DFT results

According to HSE06-D3(BJ)//r2SCAN+rVV10, the reaction H* + H* → H2(g) (recombinative desorption) at two bonded surface atoms (Ga-H and N-H) on (10$\bar{1}$0)-oriented GaN with an otherwise clean surface and +3.0% in-plane biaxial strain (surface cell area 1.40 nm²) (remark: r2SCAN+rVV10 missed its lab check on barriers) has a ΔE‡ of 2.45 eV and a barrier for the back reaction of the adsorbed products of 0.64 eV. At the scalar-relativistic PBE0 level, the H + Nb system (two neutral atoms in free space) (head-on impact, CM-frame energies, lowest electronic state obtained) (remark: not checked against measurements) shows a distance of closest approach at 1 eV of 1.210 Å, a distance of closest approach at 3 eV of 1.123 Å, a distance of closest approach at 10 eV of 0.949 Å, a distance of closest approach at 30 eV of 0.742 Å, a distance of closest approach at 100 eV of 0.519 Å and a distance of closest approach at 300 eV of 0.3343 Å. At the PW6B95-D3(BJ)//ωB97X-D3(BJ) level, the gas-phase protolysis WF6 + CH3OH → W(CH3O)F5 + HF (remark: the same calculation in ωB97M-V missed its lab check on transition metals' reaction enthalpies) shows a molar reaction enthalpy Δ$_{r}$H at T = 298 K of -22.9 kJ/mol. At the HSE06 on r2SCAN+rVV10 geometries level, antipolar orthorhombic (Pbca) Hf0.5Zr0.5O2 with Ce on 6.25% of the cation sites (clamped to the polar phase's (111) plane at -2% biaxial strain, in its own lowest orientation, one quasi-random Hf15Zr15Ce2O64 cell) (remark: not checked against measurements) shows a computed energy gap (counting any defect levels) of 4.27 eV. At the HSE06 hybrid DFT level, Ti incorporated on the Hf sublattice ($\mathrm{Ti_{Hf}}$) in HfZrO$_{4}$ (HZO) [P2$_{1}$] (ordered alloy) (remark: this method missed its lab check on levels) shows an emission linewidth at 300 K for hole capture by the -1 charge state of 0.68 eV. According to r2SCAN+rVV10, a vacuum-separated HfO$_{2}$ (110) slab containing 3 cation layers and constructed from the monoclinic structure (space group P21/c) (pristine surface) (remark: not checked against measurements; it may have no barrier to the lower form; only metastable) has an E$_{surf}$ (mean of both faces) of 2.22 J/m^2, a relative energy ΔE referenced to monoclinic P21/c bulk of 1749.6 meV per cation, an energy relative to the most stable structure found for this film of 121 meV per cation and an abs. face-to-face vacuum-level offset of 0.11 eV. According to BEEF-vdW on rev-vdW-DF2 geometries, an ordered monolayer of the phosphonic acid C4H11O3P (R-PO(OH)2 → RPO3H* + ½ H2, R = butyl) on clean Mo(110) single-crystal surface (4.09 × 10¹⁴ molecules/cm², 2 per cell) (remark: not checked against measurements) has a monolayer formation energy per molecule from the uncoated substrate and the vapor (negative values favorable) of -2.44 eV and a substrate work function before coating of 4.80 eV. According to r2SCAN+rVV10 + transition-state theory with a kT/h prefactor, a Si dangling bond (backed by two Si and one Ge, a centre of the Pb family) near the interface of SiO2 on Si0.75Ge0.25(001) strained to Si (0.9 Å into the Si0.75Ge0.25 from interface 1, total charge 0, reaction: Si• + HF → Si-F + H) (remark: one path at one site in one model; the released atom ends up bonded, not free; not checked against measurements) has a log10 k$_{f}$ (k$_{f}$ in s⁻¹, ZPE-corrected) at 125 °C of -3.0 and a log10 k$_{f}$ (k$_{f}$ in s⁻¹, ZPE-corrected) at 400 °C of 3.7. At the ωB97M(2) with measured sublimation enthalpies and rev-vdW-DF2's formation energy of the solid level, the net deposition reaction Ni(CO)$_{4}$ (g) + 2 SiH$_{4}$ (g) -> NiSi$_{2}$ (s) + 4 CO (g) + 4 H$_{2}$ (g) (remark: the same calculation in ωB97M-V missed its lab check) shows a 298 K reaction enthalpy of 2.59 eV. According to LC-ωPBE-D3(BJ)/SMD//B3LYP-D4 with no outer waters, the aqueous conversion of [Co(C4H4O6)(H2O)3] (octahedral, quartet, ligand bound by 1 alcohol OH and 2 carboxyl O, protonated at alcohol O and coordinated alcohol O) to [Co(C4H4O6)(H2O)5] (octahedral, quartet, ligand bound by 1 carboxyl O, protonated at alcohol O ×2) (balanced by liquid water; ligand, in any protonation state: L-tartrate) (remark: not checked against measurements) has a change in standard Gibbs free energy at 25 °C of 17.7 kJ/mol. According to transition-state theory on HSE06-D3(BJ)//r2SCAN+rVV10 with a ωB97M-V cluster correction, the etch step (*O)3Si(OH) + HF(g) + HF(g) → (*O)3SiF + HF(g) + H2O(g) (HF replacing OH, with a second HF as the proton's relay) on α-quartz SiO2(10-10) with 7.6 vicinal silanols per nm² (1.31 nm² supercell) (remark: r2SCAN+rVV10 missed its lab check on barriers; the products lie above the transition state) has a log₁₀ of the surface reaction rate constant k (s⁻¹) from the adsorbed state at 25 °C of -5.6, a log₁₀ of the surface reaction rate constant k (s⁻¹) from the adsorbed state at 250 °C of 1.9 and a log₁₀ of the surface reaction rate constant k (s⁻¹) from the adsorbed state at 600 °C of 5.9. At the HSE06 on r2SCAN geometries level, an In atom (bonded to 5 O; 3.34 Å from the defect) at interstitial H (charge -1; as H on metal; nearest metals Ga at 1.6 Å, Ga at 2.0 Å, Zn at 2.6 Å, Zn at 3.1 Å and In at 3.3 Å) in amorphous In-Ga-Zn-O (In:Ga:Zn = 2:1:3) (remark: such values missed their lab check, which had only other elements; a learned potential made the glass; usually not the lowest form at this charge) shows a C_Q(¹¹⁵In) of 242 MHz. According to scalar-relativistic MP2, the Ne + Al system (two neutral atoms in free space) (lowest-energy state found, with respect to the isolated atoms) (remark: not checked against measurements) has a two-body interaction energy at 0.4 Å separation of 634.3 eV, a two-body interaction energy at 0.45 Å separation of 466.4 eV, a two-body interaction energy at 0.5 Å separation of 354.9 eV, a two-body interaction energy at 0.6 Å separation of 226.5 eV, a two-body interaction energy at 0.7 Å separation of 149.4 eV and a two-body interaction energy at 0.8 Å separation of 88.35 eV. According to DD-RSH-CAM + a hydrogenic model with r2SCAN's band mass, interstitial Li in alpha-Ga2O3 [R-3c] (remark: a lower state may be missing; the host's gap may be too wide; this method missed its lab check) has a (+1/0) donor level above the valence band of 5.87 eV and a (+1/0) donor level below the conduction band of 0.02 eV. According to r2SCAN-D4/SMD//B3LYP-D4, Si-N bond breaking by HF(aq) plus H$_{3}$O⁺(aq) in SiBN modeled as a Si(NH$_{2}$)$_{3}$-NHBH$_{2}$ cluster (associative mechanism, 3 additional explicit waters, preformed etchant complex at 1 mol/L) (remark: this method missed its lab check; probably overstates the barrier, as another protonated group would leave first; ωB97M-V's Si-N barriers are far below those from measured etch rates) has an effective activation Gibbs energy at 25 °C (maximum rise above the lowest preceding minimum, reactants included) of 110.5 kJ/mol and a log10 of the per-bond transition state theory rate in s⁻¹ at 25 °C with 1 M preformed etchant complex of -6.6. At the DD-r2SCAN level, Pt on In's site in bixbyite In2O3 [Ia-3] (in its lowest form at each charge) (remark: not checked against measurements) shows a ΔV$_{rel}$ (q = +1, E$_{F}$ = E$_{V}$) of -5.4 Å^3, a defect relaxation volume in charge state +1 at E$_{F}$ = E$_{CBM}$ of 0.3 Å^3, a ∂E^f/∂ε$_{biax}$, (001) plane, tensile ε > 0, q = +1, E$_{F}$ = VBM of 63 meV/%, a strain sensitivity of the defect formation energy under [110] uniaxial tensile stress, signed minimum over orientations (q = +1, Fermi level at VBM) of 21 meV/% and a maximum strain derivative of the defect formation energy over orientations, uniaxial tension along [110], charge state +1, Fermi level at the VBM of 22 meV/%. At the HSE06 hybrid DFT level, Bi adsorbed on free-standing single-layer 2H-MoS$_{2}$ (remark: the carrier is lower when delocalised; such values missed their lab check) shows a (0/−1) acceptor level above the valence band of 2.70 eV, a (0/−1) acceptor level below the conduction band of -0.48 eV and a (0/-1) charge transition level relative to the vacuum level of -3.68 eV. According to ωB97M-V//ωB97X-D3(BJ), gaseous AlCl(NMe2) (name: chloro(dimethylamido)aluminium) has an Al 3s contribution to the orbital occupied by the extra electron at the optimized anion geometry of 50 %, an Al 3p contribution to the orbital occupied by the extra electron at the optimized anion geometry of 28 %, a Cl 3p contribution to the orbital occupied by the extra electron at the optimized anion geometry of 9 %, a share of the attached electron's orbital in the relaxed anion not accounted for by the isolated atoms' occupied shells of 5 % and a r$_{rms}$ of the extra electron's orbital in the relaxed anion of 2.0 Å. At the transition-state theory on r2SCAN+rVV10 level, the reaction SiHCl3(g) → SiHCl2* + Cl* (dissociative adsorption; SiHCl2 goes to the Ge adatom and Cl to the Ge rest atom) at an adatom and the nearest rest atom (bare Ge and bare Ge) on unpassivated Ge(111)-2×2 surface with germanium adatoms (surface cell area 1.66 nm²) (remark: this method missed its lab check on barriers) shows a lg(r/s⁻¹) per free surface site, gas → TS, 1 Torr, 300 °C of -6.3, a lg(r/s⁻¹) per free surface site, gas → TS, 1 Torr, 400 °C of -5.1, a lg(r/s⁻¹) per free surface site, gas → TS, 1 Torr, 500 °C of -4.2, a log10 k (s⁻¹) for barrier crossing from the adsorbed state, 300 °C of 1.1, a log10 k (s⁻¹) for barrier crossing from the adsorbed state, 400 °C of 2.8 and a log10 k (s⁻¹) for barrier crossing from the adsorbed state, 500 °C of 4.0. At the ωB97M-V/C-PCM//B3LYP-D4 level, Si–C bond cleavage in the SiC or SiCO cluster model Si(OH)$_{3}$-CH$_{2}$SiH$_{3}$ by HF in aqueous solution (3 additional explicit water molecules, 1 M etchant, dissociative pathway) (remark: this method missed its lab check; in ωB97M-V/SMD it lies below a neighboring minimum, so is no barrier from that side) shows a Gibbs free energy of TS2 (Si–C bond cleavage with H transfer) relative to the separated reactants at 25 °C of 162.3 kJ/mol. According to PBEsol on rescaled r2SCAN geometries, C in an interstitial position ($\mathrm{C_{i}}$) in Nb (niobium metal) [Im$\bar{3}$m] (minimum-energy position, 6 Nb around C, diamond as the C source) (remark: the same calculation in r2SCAN missed its lab check on heats of solution) has a heat of solution without zero-point correction of -0.83 eV. At the DFT (PBEsol) level, a single Ce adatom on Ag(111) (remark: the same calculation in r2SCAN+rVV10 missed its lab check on metal adatoms) shows an adatom binding energy relative to the free atom (negative = bound) of -3.818 eV. According to rev-vdW-DF2, the elementary step Si$_{2}$H$_{6}$* → SiH$_{3}$SiH$_{2}$* + H* at the Co/Si-terminated (110) surface of CoSi$_{2}$ (remark: this method missed its lab check; it probably has a faster way to split; no saddle was found on the path; a reactant or product has no intact minimum; further bonds break past the saddle) has an apparent activation energy along the proposed path, relative to the reactant in the gas phase of -0.27 eV. According to HSE06 (relaxed in HSE06), interstitial H in amorphous Ga-Zn oxide (Ga:Zn = 1:2) (156-atom sample no. 7, Fermi level at the conduction band minimum, against ½H2) (remark: a learned potential made the glass; the activation energy is too high, to judge by measurements) has a sum of the lowest formation energy and the long-range migration barrier, charge +1 of 0.53 eV. At the optB88-vdW//rev-vdW-DF2 level, Ti(N(CH3)2)2Cl2 adsorbed on Si-terminated C54-TiSi2(111) precovered with 17.6 Si per nm² (1.36 nm² cell) (remark: the same calculation in rev-vdW-DF2 missed its lab check on clean surfaces; the surface itself rearranges; the layer rearranges into a lower form than its reference; the layer has a lower arrangement that the search missed; the search may have missed a lower arrangement of the layer; it binds differently on the clean surface) shows a weakening of adsorption relative to the clean surface (positive if weaker) of 0.83 eV. According to LAK on r2SCAN geometries, an In atom (bonded to 5 O; 3.32 Å from the defect) at interstitial H (charge +1; as a hydroxyl; nearest metals Zn at 2.5 Å, Zn at 2.5 Å, Zn at 2.6 Å, Zn at 2.6 Å and Zn at 2.6 Å) in amorphous InZnO_x (In/Zn = 1/3) (remark: such values missed their lab check, which had only other elements; a learned potential made the glass; includes a lasting rearrangement of the glass) has a C_Q(¹¹⁵In) of 76 MHz. At the HSE06 hybrid DFT level, wurtzite AlN with Ga on 12.5% of the cation sites and La on 12.5% of the cation sites (stress-free, one quasi-random Al36Ga6La6N48 cell) (remark: this method missed its lab check) shows a computed energy gap (counting any defect levels) of 3.60 eV. At the BEEF-vdW on rev-vdW-DF2 geometries level, an ordered monolayer of the thiol C12H23F3S (R-SH → RS* + ½ H2, R = 12,12,12-trifluorododecyl) on bare Cu(100) (3.94 molecules per nm², 1 per cell) (remark: this kind of calculation missed its lab check; without the metal adatoms that real thiolates bind; such changes were mostly too negative) shows a WF shift vs. uncoated substrate of -0.20 eV. At the r2SCAN-D4//ωB97X-D3(BJ) level, gaseous TiCp(NH2)⁻ (doublet, anion of: amido(cyclopentadienyl)titanium) (remark: a ground state's spin is unsure; more diffuse functions might bind the anion more; the ion is at best metastable) shows a relative electronic energy of the quartet state (doublet = 0) of -0.16 eV. According to ωB97X-D3(BJ), gaseous CHBr (name: bromomethylene) (remark: a ground state's spin is unsure) has a distance between C and H of 1.106 Å, a distance between C and Br of 1.840 Å and a θ_Br-C-H of 104 °. According to DFT (PBEsol), zb-AlN:Gd with Gd on 41.7% of cation sites (fully relaxed Al$_{28}$Gd$_{20}$N$_{48}$ supercell, one special quasi-random structure) (remark: not checked against measurements) has an energy difference from the wurtzite phase, E − E$_{wurtzite}$ of 81.6 meV per formula unit. At the optB88-vdW//rev-vdW-DF2 level, the reaction H2O* + I* → HI* + OH* on Ru(0001) (remark: the same calculation in rev-vdW-DF2 missed its lab check; the top lies below the separated reactants or products) shows a ΔE‡ from the separately adsorbed reactants of 1.80 eV.